{"compound": "amorphous InGaZnO4 of low density (5.53 g/cm³)", "system": "In atom (with a share of the trapped electrons; neighbours O at 2.14, 2.21, 2.30 and 2.42 Å; nearest metal Zn at 2.61 Å; 4.13 Å from the defect) at an O vacancy holding one H (charge -1; as H on metal; the missing O was bonded to 1 Ga and 2 Zn; nearest metals Ga at 1.6 Å, Zn at 2.4 Å, Zn at 2.8 Å, Zn at 3.3 Å and Ga at 3.3 Å)", "method": "r²SCAN", "remark": "not checked against measurements; a learned potential made the glass; metals trap two of the electrons, and in HSE06 such forms are almost never as stable as charge +1; without the cell's charged background, about 0.2 eV higher per unit of positive charge; with the core hole its sign may differ", "In 1s binding energy shift without final-state effects, relative to the In average in the defect-free film [eV]": 0.47, "ΔE_B(In 1s, initial state) with respect to the same site in the defect-free cell [eV]": -0.42}